Relaxed structures from a DFT study of these cases:
- a Ga dangling bond (backed by three N) with added SH near the interface of SiO2 on the polar faces of GaN
- a Ga dangling bond (backed by three N) near the interface of SiO2 on the polar faces of GaN

They can include metastable forms and reference structures, such as a clean host or a free molecule. Learned potentials proposed many of the starting structures, and made any amorphous part.

A periodic cell (Ga79H6N75O73SSi33), relaxed in r2SCAN:
267
Lattice="11.4786 0 0 -0.4415 11.4701 0 0.483 -0.349 25.1699" pbc="T T T"
N 2.292 8.845 0.423
N 8.445 7.199 0.505
N 4.585 11.106 0.589
N 9.37 4.178 0.681
N 6.241 4.875 0.731
N 3.217 5.727 0.693
N 0.108 6.474 0.696
N 5.401 8.006 0.669
N 1.873 0.453 0.838
N 1 3.462 0.831
N 10.695 9.554 0.811
N 7.706 10.35 0.831
N 10.302 1.184 0.892
N 7.185 1.918 0.882
N 4.102 2.715 0.953
Ga 1.872 7.053 1.248
Ga 10.242 7.726 1.243
Ga 4.064 9.34 1.208
Ga 3.707 0.874 1.333
Ga 11.111 4.732 1.347
Ga 8.004 5.426 1.262
Ga 7.185 8.545 1.322
Ga 1.013 10.08 1.309
Ga 6.746 0.108 1.38
Ga 8.963 2.425 1.422
Ga 2.754 3.989 1.417
Ga 4.99 6.197 1.359
Ga 0.551 1.698 1.489
Ga 5.873 3.179 1.515
Ga 9.441 10.882 1.479
N 8.045 5.479 3.246
N 1.889 7.026 3.225
N 10.236 7.757 3.226
N 4.084 9.297 3.204
N 6.744 0.105 3.336
N 3.671 0.87 3.31
N 2.759 3.961 3.348
N 11.132 4.708 3.303
N 4.979 6.24 3.298
N 7.177 8.521 3.272
N 1.009 10.047 3.266
N 0.57 1.661 3.404
N 8.937 2.42 3.369
N 5.864 3.175 3.426
N 9.402 10.828 3.398
Ga 1.902 0.357 3.942
Ga 3.209 5.753 3.931
Ga 0.11 6.509 3.884
Ga 8.493 7.242 3.929
Ga 5.404 8.029 3.921
Ga 2.341 8.792 3.912
Ga 10.723 9.522 3.931
Ga 4.536 11.058 3.945
Ga 10.271 1.151 4.005
Ga 7.183 1.882 4.008
Ga 4.078 2.66 3.981
Ga 0.991 3.459 3.978
Ga 9.359 4.219 3.95
Ga 6.303 4.98 3.979
Ga 7.625 10.298 3.971
N 1.887 0.345 5.888
N 10.268 1.131 5.942
N 7.171 1.883 5.945
N 4.081 2.66 5.926
N 0.992 3.44 5.907
N 9.35 4.209 5.898
N 6.292 4.975 5.928
N 3.228 5.734 5.875
N 0.119 6.505 5.852
N 8.491 7.244 5.891
N 5.419 8.015 5.895
N 2.35 8.785 5.869
N 10.722 9.529 5.878
N 7.626 10.293 5.927
N 4.543 11.053 5.903
Ga 3.649 0.857 6.52
Ga 0.575 1.637 6.522
Ga 8.939 2.414 6.548
Ga 2.759 3.961 6.524
Ga 11.127 4.714 6.488
Ga 1.904 6.998 6.491
Ga 10.254 7.763 6.523
Ga 1.002 10.031 6.527
Ga 6.744 0.096 6.573
Ga 5.857 3.183 6.555
Ga 8.044 5.478 6.591
Ga 4.973 6.24 6.582
Ga 7.18 8.516 6.574
Ga 4.106 9.28 6.565
Ga 9.404 10.799 6.552
N 11.108 4.703 8.415
N 1.935 6.978 8.425
N 6.749 0.096 8.53
N 3.642 0.852 8.457
N 0.59 1.628 8.458
N 8.936 2.4 8.481
N 5.856 3.185 8.504
N 2.746 3.961 8.461
N 10.24 7.758 8.475
N 7.189 8.516 8.543
N 4.123 9.275 8.541
N 1 10.006 8.476
N 9.425 10.788 8.506
N 8.024 5.468 8.557
N 4.977 6.229 8.562
Ga 4.062 2.658 9.042
Ga 0.963 3.443 9.047
Ga 0.147 6.49 8.971
Ga 1.885 0.32 9.114
Ga 10.293 1.135 9.078
Ga 7.175 1.899 9.145
Ga 9.365 4.177 9.126
Ga 2.327 8.742 9.113
Ga 4.524 11.097 9.137
Ga 3.207 5.703 9.196
Ga 8.499 7.241 9.209
Ga 5.452 7.991 9.219
Ga 10.736 9.504 9.185
Ga 7.663 10.305 9.182
Ga 6.266 4.941 9.254
N 0.216 6.505 10.839
N 4.027 2.659 10.935
N 1.874 0.266 11.045
N 10.314 1.147 10.984
N 0.888 3.476 10.98
N 7.161 1.904 11.088
N 9.352 4.159 11.073
N 2.37 8.712 11.057
N 7.718 10.334 11.123
N 4.487 11.123 11.133
N 3.214 5.642 11.181
N 8.496 7.224 11.206
N 10.772 9.432 11.204
N 6.231 4.917 11.274
N 5.47 8.008 11.252
Ga 11.104 4.818 11.528
Ga 4.103 9.303 11.483
Ga 2.666 3.819 11.641
Ga 10.344 7.574 11.639
Ga 6.764 0.122 11.716
Ga 3.579 0.968 11.738
Ga 0.576 1.617 11.657
Ga 8.959 2.353 11.705
Ga 5.755 3.069 11.738
Ga 9.527 10.845 11.73
Ga 8.033 5.397 11.812
Ga 1.878 6.945 11.784
Ga 1.076 9.98 11.825
Ga 7.264 8.597 11.917
Ga 4.922 6.216 11.975
O 10.703 5.982 13.052
S 2.046 2.137 13.342
O 5.079 2.222 13.277
H 1.686 6.922 13.299
O 10.69 -0.076 13.358
O 8.963 1.957 13.483
O 6.141 11.244 13.454
O 8.278 5.226 13.611
O 1.548 9.787 13.575
O 7.435 8.947 13.716
O 4.794 6.35 13.811
Si 9.728 0.81 14.323
Si 9.702 5.556 14.26
Si 6.996 10.329 14.462
Si 5.142 2.504 14.861
H 1.356 2.688 14.888
O 3.207 8.14 14.922
Si 2.38 9.545 14.916
O 6.228 3.706 14.971
O 10.332 4.274 15.04
O 3.476 10.744 15.019
O 8.276 11.204 15.008
Si 3.94 6.716 15.126
O 2.775 5.533 15.31
O 9.696 6.818 15.284
O 10.606 1.627 15.469
O 3.723 3.065 15.476
O 1.126 3.283 15.743
O 5.977 10.145 15.727
O 5.514 1.218 15.761
Si 10.878 3.119 15.994
Si 2.642 4.101 16.02
Si 4.708 11.116 16.004
O 7.411 5.935 16.075
O 1.474 9.568 16.248
Si 6.885 4.398 16.253
Si 8.597 7.005 16.445
O 4.774 6.766 16.558
O 8.249 8.578 16.646
O 8.047 3.408 16.777
O 10.497 9.996 16.914
O 5.717 4.483 17.386
O 10.456 3.301 17.549
Si 0.501 9.653 17.509
Si 9.015 9.726 17.516
O 4.227 10.886 17.53
O 2.556 4.235 17.583
O 8.07 11.021 17.742
Si 5.319 5.979 17.896
O 9.176 6.53 17.884
Si 8.905 3.252 18.145
O 0.515 8.229 18.312
O 0.982 10.84 18.528
O 6.653 6.492 18.712
O 8.606 1.872 18.902
Si 2.769 4.96 19.006
O 4.109 5.871 18.961
O 9.346 9.234 19.035
Si 4.883 -0.096 19.054
Si 8.009 0.374 19.057
Si 8.195 6.048 19.087
O 6.42 0.374 19.202
O 8.469 4.44 19.161
O 3.989 1.24 19.294
O 1.486 5.892 19.274
Si 0.998 7.396 19.62
O 2.927 3.726 20.008
O 4.047 10.125 20.033
Si 1.217 -0.078 20.051
O 2.276 8.156 20.238
O 1.63 1.477 20.258
Si 3.118 2.156 20.316
Si 9.439 10.149 20.378
O 8.156 11.128 20.393
O 10.712 11.142 20.439
O 8.623 6.712 20.48
O 11.251 7.212 20.677
Si 2.888 9.465 20.967
O 1.708 10.569 21.08
Si 9.796 7.43 21.336
O 9.515 9.016 21.512
O 3.933 2.206 21.703
O 5.354 0.043 22.319
O 3.253 8.981 22.48
Si 4.823 1.468 22.814
O 9.684 6.777 22.838
O 5.735 8.949 23.381
O 4.93 4.479 23.471
O 11.059 4.579 23.515
O 2.329 5.024 23.535
O 1.145 7.624 23.472
O 6.033 2.233 23.584
O 9.775 2.22 23.593
O 8.363 4.41 23.607
O 6.973 6.553 23.637
O 1.114 1.179 23.711
O 7.78 -0.254 23.786
O 4.267 6.909 23.777
O 8.308 8.629 23.821
Si 2.287 8.696 23.776
O 9.903 10.646 23.816
Ga 5.594 10.686 23.767
O 3.693 0.994 23.947
Ga 0.764 5.882 23.909
Si 8.524 7.045 23.941
O 1.598 10.179 23.872
Si 9.788 3.759 24.026
Ga 6.603 4.003 23.958
Ga 10.848 0.886 24.093
Si 3.777 5.375 24.066
Si 5.732 7.55 24.068
Si 2.293 0.258 24.249
Si 8.436 10.163 24.233
H 7.634 1.534 25.026
H 1.491 3.057 24.977
H 11.126 9.328 24.964
H 4.679 2.393 25.109

A periodic cell (Ga79H6N75O73SSi33), relaxed in r2SCAN:
267
Lattice="11.4786 0 0 -0.4415 11.4701 0 0.483 -0.349 25.1699" pbc="T T T"
N 2.289 8.879 0.434
N 8.449 7.234 0.502
N 4.589 11.136 0.59
N 9.368 4.213 0.69
N 6.239 4.912 0.734
N 3.214 5.765 0.705
N 0.105 6.509 0.706
N 5.402 8.04 0.675
N 1 3.502 0.84
N 10.699 9.591 0.819
N 7.714 10.377 0.826
N 1.877 0.489 0.851
N 10.305 1.216 0.896
N 7.185 1.952 0.881
N 4.101 2.755 0.955
Ga 10.241 7.765 1.244
Ga 4.064 9.374 1.209
Ga 3.715 0.911 1.328
Ga 8.002 5.464 1.258
Ga 1.868 7.09 1.252
Ga 7.188 8.576 1.319
Ga 1.015 10.118 1.319
Ga 6.752 0.139 1.369
Ga 8.964 2.459 1.418
Ga 2.754 4.029 1.427
Ga 11.109 4.77 1.352
Ga 4.989 6.232 1.361
Ga 0.553 1.737 1.489
Ga 5.873 3.216 1.512
Ga 9.443 10.916 1.48
N 8.045 5.53 3.249
N 1.888 7.077 3.233
N 10.237 7.81 3.234
N 4.082 9.344 3.212
N 6.745 0.151 3.332
N 3.677 0.92 3.311
N 11.133 4.758 3.312
N 4.977 6.287 3.303
N 7.178 8.567 3.274
N 1.011 10.096 3.278
N 0.574 1.712 3.407
N 8.938 2.469 3.368
N 5.865 3.224 3.426
N 2.76 4.012 3.361
N 9.405 10.875 3.403
Ga 1.909 0.409 3.938
Ga 9.357 4.269 3.946
Ga 3.206 5.809 3.936
Ga 0.11 6.562 3.885
Ga 8.496 7.293 3.931
Ga 5.404 8.077 3.919
Ga 2.341 8.84 3.923
Ga 10.727 9.572 3.94
Ga 4.538 11.107 3.946
Ga 10.274 1.203 3.998
Ga 7.183 1.93 4
Ga 4.082 2.708 3.98
Ga 0.99 3.51 3.982
Ga 6.302 5.029 3.975
Ga 7.625 10.346 3.963
N 1.898 0.41 5.886
N 10.273 1.197 5.936
N 7.172 1.944 5.939
N 4.087 2.72 5.929
N 0.99 3.502 5.915
N 9.348 4.271 5.896
N 6.288 5.035 5.928
N 3.221 5.808 5.885
N 0.118 6.573 5.856
N 8.496 7.309 5.901
N 5.418 8.073 5.897
N 2.346 8.843 5.888
N 10.732 9.593 5.897
N 7.625 10.353 5.92
N 4.544 11.111 5.912
Ga 3.653 0.921 6.528
Ga 0.582 1.69 6.517
Ga 8.939 2.474 6.537
Ga 2.767 4.028 6.509
Ga 11.123 4.787 6.48
Ga 1.89 7.06 6.519
Ga 10.26 7.825 6.535
Ga 1.017 10.109 6.537
Ga 9.4 10.868 6.535
Ga 6.749 0.16 6.566
Ga 5.863 3.244 6.555
Ga 8.04 5.538 6.583
Ga 4.971 6.3 6.586
Ga 7.175 8.58 6.566
Ga 4.105 9.336 6.567
N 2.761 4.043 8.439
N 11.103 4.794 8.406
N 6.762 0.171 8.525
N 3.659 0.929 8.476
N 0.604 1.683 8.456
N 8.933 2.468 8.469
N 5.866 3.255 8.511
N 1.901 7.052 8.47
N 10.246 7.844 8.507
N 7.176 8.592 8.537
N 4.117 9.334 8.546
N 1.029 10.117 8.499
N 9.416 10.878 8.484
N 8.017 5.538 8.551
N 4.972 6.294 8.57
Ga 4.068 2.748 9.032
Ga 0.97 3.519 8.982
Ga 0.126 6.55 9.046
Ga 10.294 1.219 9.069
Ga 9.366 4.242 9.109
Ga 2.323 8.819 9.141
Ga 10.748 9.633 9.131
Ga 4.547 11.152 9.116
Ga 1.916 0.423 9.172
Ga 7.182 1.971 9.158
Ga 3.198 5.781 9.205
Ga 8.475 7.311 9.175
Ga 5.445 8.054 9.227
Ga 7.668 10.377 9.174
Ga 6.265 5.009 9.266
N 4.024 2.773 10.933
N 0.902 3.556 10.866
N 10.323 1.242 10.973
N 9.347 4.215 11.028
N 0.119 6.58 10.971
N 7.158 1.976 11.117
N 2.352 8.799 11.088
N 10.801 9.614 11.131
N 7.737 10.399 11.113
N 4.545 11.162 11.099
N 1.958 0.417 11.179
N 3.18 5.739 11.184
N 8.477 7.315 11.19
N 6.237 4.989 11.299
N 5.459 8.063 11.262
Ga 10.282 7.828 11.425
Ga 4.102 9.361 11.494
Ga 0.576 1.755 11.623
Ga 2.631 3.92 11.612
Ga 11.099 4.806 11.565
Ga 6.803 0.179 11.725
Ga 3.751 1.048 11.695
Ga 8.967 2.437 11.739
Ga 9.524 10.961 11.727
Ga 5.748 3.142 11.762
Ga 8.068 5.463 11.796
Ga 1.842 7.029 11.851
Ga 7.24 8.674 11.921
Ga 1.087 10.093 11.881
Ga 4.901 6.27 12.003
O 4.887 2.129 13.225
O 10.708 -0.065 13.354
O 11.16 5.123 13.366
H 1.653 6.98 13.356
O 6.578 -0.173 13.454
O 9.024 1.976 13.495
S 1.667 2.595 13.459
O 8.489 5.209 13.521
O 1.456 9.735 13.616
H 0.798 3.635 13.659
O 7.411 8.996 13.708
O 4.75 6.286 13.828
Si 9.873 5.269 14.337
Si 9.778 0.825 14.362
Si 6.989 10.377 14.47
Si 5.008 2.456 14.843
O 6.184 3.589 14.909
O 3.187 8.085 14.909
Si 2.35 9.479 14.92
O 3.456 10.676 14.951
O 8.28 11.227 15.001
Si 3.89 6.643 15.157
O 9.843 6.666 15.213
O 3.602 3.034 15.396
O 10.005 4.088 15.414
O 2.717 5.495 15.355
O 10.682 1.549 15.518
O 5.4 1.181 15.743
O 5.961 10.167 15.723
O 7.526 5.742 15.999
Si 4.643 11.076 15.987
O 0.989 3.477 16.064
Si 2.519 4.042 16.063
Si 10.911 3.015 16.191
Si 6.888 4.246 16.22
O 1.492 9.51 16.276
Si 8.716 6.822 16.372
O 4.765 6.728 16.562
O 8.338 8.402 16.582
O 7.906 3.159 16.841
O 10.503 9.914 16.914
O 5.711 4.437 17.323
Si 0.504 9.601 17.523
Si 9.023 9.574 17.491
O 4.109 10.829 17.492
O 2.876 4.146 17.599
O 10.359 3.018 17.727
O 8.05 10.852 17.738
O 9.246 6.357 17.84
Si 5.342 5.919 17.877
Si 8.793 3.056 18.201
O 0.533 8.193 18.351
O 0.977 10.809 18.518
O 6.711 6.438 18.631
Si 4.794 -0.176 19.025
O 8.457 1.706 19.002
Si 2.86 4.901 19.001
O 4.203 5.822 19.029
Si 8.223 5.928 19.034
O 9.355 9.084 19.01
Si 7.943 0.181 19.058
O 6.355 0.156 19.166
O 8.385 4.313 19.155
O 1.547 5.828 19.156
O 3.978 1.203 19.295
Si 1.021 7.287 19.606
Si 1.164 -0.14 20.043
O 2.88 3.685 20.046
O 3.927 10.073 20.019
O 1.628 1.392 20.302
Si 3.099 2.113 20.32
O 2.276 8.02 20.302
Si 9.429 10.026 20.338
O 8.658 6.6 20.434
O 8.083 10.911 20.387
O 10.636 11.105 20.362
O 11.282 7.035 20.664
Si 2.811 9.387 20.974
O 1.575 10.428 21.079
Si 9.824 7.315 21.296
O 9.602 8.911 21.478
O 3.925 2.185 21.704
O 5.364 0.05 22.315
O 3.23 8.987 22.5
Si 4.831 1.473 22.811
O 9.672 6.732 22.829
O 5.747 8.969 23.383
O 4.916 4.487 23.493
O 11.069 4.585 23.534
O 2.323 5.063 23.548
O 1.111 7.662 23.504
O 6.036 2.248 23.58
O 9.769 2.238 23.612
O 8.357 4.419 23.617
O 6.978 6.578 23.647
O 1.125 1.221 23.729
O 7.788 -0.23 23.793
O 4.276 6.928 23.786
Si 2.263 8.726 23.793
O 8.34 8.654 23.796
Ga 5.604 10.705 23.761
O 9.916 10.673 23.811
Ga 0.753 5.91 23.913
Si 8.533 7.068 23.927
O 1.587 10.213 23.892
O 3.711 1.001 23.96
Si 9.785 3.779 24.034
Ga 6.599 4.019 23.953
Ga 10.858 0.912 24.091
Si 3.773 5.402 24.075
Si 5.736 7.573 24.072
Si 8.449 10.186 24.223
Si 2.299 0.289 24.261
H 7.636 1.571 25.025
H 1.492 3.101 24.986
H 11.133 9.365 24.972
H 4.67 2.438 25.11

A periodic cell (Ga79H6N75O73SSi33, charge +1, net moment 1 μB), relaxed in r2SCAN:
267
Lattice="11.4786 0 0 -0.4415 11.4701 0 0.483 -0.349 25.1699" pbc="T T T"
N 2.301 8.832 0.43
N 8.455 7.185 0.508
N 4.594 11.094 0.594
N 9.38 4.167 0.689
N 6.25 4.864 0.739
N 3.225 5.716 0.703
N 0.118 6.463 0.705
N 5.409 7.995 0.674
N 1.883 0.441 0.845
N 1.009 3.451 0.841
N 10.705 9.542 0.818
N 7.717 10.338 0.839
N 10.313 1.172 0.9
N 7.195 1.907 0.89
N 4.11 2.705 0.961
Ga 10.25 7.715 1.244
Ga 4.072 9.329 1.208
Ga 3.717 0.863 1.333
Ga 8.014 5.414 1.261
Ga 1.88 7.042 1.251
Ga 7.194 8.533 1.319
Ga 1.023 10.068 1.309
Ga 6.756 0.096 1.377
Ga 8.974 2.415 1.424
Ga 2.763 3.979 1.423
Ga 11.121 4.721 1.351
Ga 4.998 6.186 1.36
Ga 0.561 1.687 1.492
Ga 5.88 3.168 1.517
Ga 9.452 10.87 1.482
N 1.897 7.018 3.237
N 10.247 7.748 3.235
N 4.092 9.29 3.21
N 6.752 0.095 3.339
N 3.679 0.863 3.318
N 11.143 4.699 3.313
N 8.057 5.47 3.252
N 4.987 6.232 3.304
N 7.187 8.511 3.274
N 1.018 10.039 3.272
N 0.581 1.653 3.414
N 8.948 2.414 3.378
N 5.87 3.167 3.433
N 2.767 3.952 3.36
N 9.414 10.819 3.406
Ga 1.912 0.347 3.941
Ga 3.217 5.746 3.931
Ga 0.118 6.499 3.887
Ga 8.503 7.235 3.927
Ga 5.413 8.023 3.914
Ga 2.349 8.786 3.913
Ga 10.735 9.513 3.931
Ga 4.545 11.05 3.943
Ga 10.281 1.142 4.005
Ga 7.191 1.873 4.001
Ga 4.086 2.65 3.982
Ga 0.999 3.45 3.981
Ga 9.371 4.213 3.951
Ga 6.314 4.973 3.971
Ga 7.634 10.289 3.963
N 1.896 0.337 5.896
N 7.18 1.878 5.942
N 4.087 2.654 5.939
N 1 3.43 5.921
N 9.366 4.208 5.909
N 6.305 4.971 5.925
N 3.235 5.729 5.885
N 0.127 6.493 5.868
N 8.502 7.241 5.896
N 5.427 8.013 5.894
N 2.356 8.783 5.879
N 10.737 9.521 5.887
N 7.635 10.287 5.925
N 4.55 11.049 5.911
N 10.278 1.125 5.951
Ga 3.655 0.849 6.522
Ga 0.587 1.624 6.517
Ga 8.944 2.412 6.536
Ga 5.869 3.181 6.539
Ga 2.766 3.958 6.519
Ga 11.142 4.704 6.497
Ga 1.909 6.997 6.489
Ga 10.265 7.756 6.524
Ga 1.012 10.03 6.537
Ga 9.412 10.787 6.539
Ga 6.755 0.092 6.561
Ga 8.053 5.475 6.585
Ga 4.987 6.238 6.567
Ga 7.188 8.512 6.565
Ga 4.114 9.273 6.559
N 1.936 6.987 8.429
N 6.762 0.096 8.526
N 3.645 0.847 8.475
N 0.601 1.611 8.472
N 8.937 2.406 8.473
N 5.866 3.188 8.494
N 2.747 3.963 8.477
N 11.132 4.684 8.454
N 4.991 6.23 8.549
N 10.255 7.752 8.485
N 7.198 8.515 8.54
N 4.129 9.269 8.545
N 1.01 10.016 8.504
N 9.432 10.778 8.499
N 8.034 5.468 8.559
Ga 10.283 1.131 9.04
Ga 4.081 2.659 9.01
Ga 0.979 3.405 9.036
Ga 0.158 6.487 8.985
Ga 7.178 1.902 9.131
Ga 9.368 4.176 9.125
Ga 2.335 8.745 9.119
Ga 4.544 11.086 9.116
Ga 1.894 0.322 9.15
Ga 6.273 4.941 9.241
Ga 3.222 5.728 9.165
Ga 8.507 7.242 9.201
Ga 5.464 7.989 9.209
Ga 10.742 9.502 9.183
Ga 7.672 10.302 9.168
N 10.272 1.149 10.935
N 4.029 2.682 10.909
N 0.219 6.505 10.858
N 0.876 3.472 11.048
N 1.893 0.287 11.13
N 7.15 1.914 11.082
N 9.351 4.17 11.072
N 2.377 8.722 11.072
N 7.727 10.334 11.119
N 4.513 11.117 11.12
N 3.232 5.693 11.15
N 8.5 7.233 11.199
N 5.481 8.012 11.246
N 10.779 9.446 11.224
N 6.223 4.919 11.268
Ga 2.71 3.904 11.549
Ga 4.116 9.301 11.48
Ga 11.078 4.839 11.575
Ga 10.34 7.584 11.646
Ga 6.783 0.127 11.703
Ga 3.645 0.978 11.672
Ga 0.481 1.487 11.748
Ga 8.943 2.372 11.684
Ga 5.752 3.077 11.737
Ga 9.523 10.855 11.702
Ga 8.023 5.41 11.795
Ga 1.882 6.957 11.794
Ga 7.267 8.597 11.91
Ga 1.09 9.968 11.858
Ga 4.939 6.234 11.979
O 10.675 5.992 13.073
O 4.971 2.183 13.247
O 10.845 0.141 13.256
S 1.902 2.496 13.277
H 1.692 6.892 13.307
O 6.639 -0.145 13.456
O 8.985 2.007 13.467
O 8.229 5.26 13.593
O 1.511 9.797 13.613
O 7.409 8.964 13.703
O 4.785 6.341 13.811
Si 9.792 0.882 14.291
Si 9.642 5.583 14.267
Si 7.038 10.369 14.439
Si 5.063 2.495 14.84
H 1.154 3.06 14.808
O 6.145 3.703 14.942
O 3.205 8.142 14.89
Si 2.386 9.548 14.928
O 8.408 11.173 14.887
O 3.509 10.73 14.984
O 10.225 4.291 15.057
Si 3.948 6.733 15.134
O 9.65 6.85 15.278
O 3.606 3.03 15.405
O 2.793 5.551 15.361
O 10.613 1.681 15.478
O 6.04 10.228 15.724
O 5.462 1.241 15.762
O 1.038 3.439 15.773
Si 10.803 3.178 16.038
Si 4.716 11.125 15.999
Si 2.621 4.119 16.052
O 7.386 5.92 16.057
Si 6.825 4.394 16.229
O 1.512 9.579 16.276
Si 8.558 7.004 16.453
O 4.78 6.824 16.559
O 8.225 8.579 16.665
O 7.965 3.387 16.777
O 10.51 9.956 16.892
O 5.647 4.506 17.348
Si 0.508 9.634 17.518
Si 9.031 9.716 17.518
O 4.211 10.869 17.509
O 10.373 3.333 17.581
O 2.589 4.172 17.615
O 8.11 11.033 17.723
Si 5.289 6.004 17.892
O 9.142 6.507 17.88
Si 8.816 3.252 18.159
O 0.523 8.2 18.299
O 0.961 10.822 18.544
O 6.624 6.507 18.701
O 8.549 1.869 18.91
Si 4.869 -0.124 19.043
Si 8.003 0.351 19.046
Si 2.767 4.94 19.027
O 4.082 5.885 18.954
O 9.371 9.236 19.034
Si 8.156 6.051 19.092
O 6.415 0.314 19.172
O 8.376 4.438 19.169
O 3.997 1.225 19.291
O 1.47 5.859 19.265
Si 0.988 7.368 19.617
O 2.942 3.717 20.036
O 4.026 10.098 20.017
Si 1.212 -0.089 20.068
O 2.262 8.125 20.245
O 1.642 1.462 20.266
Si 3.131 2.139 20.325
Si 9.443 10.146 20.386
O 8.151 11.111 20.382
O 8.599 6.716 20.478
O 10.706 11.148 20.465
O 11.233 7.191 20.661
Si 2.877 9.438 20.966
O 1.7 10.544 21.088
Si 9.784 7.42 21.332
O 9.512 9.007 21.513
O 3.949 2.186 21.707
O 5.367 0.027 22.319
O 3.255 8.96 22.477
Si 4.838 1.451 22.82
O 9.681 6.76 22.83
O 5.739 8.934 23.384
O 4.935 4.461 23.483
O 11.065 4.569 23.523
O 2.335 5.007 23.546
O 1.148 7.611 23.48
O 6.046 2.217 23.592
O 9.782 2.206 23.604
O 8.371 4.4 23.619
O 6.978 6.538 23.643
O 1.126 1.167 23.72
O 7.791 -0.268 23.795
O 4.272 6.894 23.785
O 8.314 8.613 23.83
Si 2.294 8.681 23.778
O 9.915 10.631 23.826
Ga 5.606 10.671 23.766
Ga 0.772 5.869 23.914
Si 8.529 7.028 23.941
O 1.611 10.165 23.881
O 3.708 0.977 23.954
Si 9.796 3.746 24.033
Ga 6.612 3.989 23.961
Ga 10.859 0.873 24.096
Si 3.783 5.359 24.073
Si 5.737 7.536 24.071
Si 8.447 10.148 24.239
Si 2.305 0.245 24.254
H 7.645 1.526 25.033
H 1.502 3.046 24.987
H 11.134 9.316 24.972
H 4.684 2.385 25.116
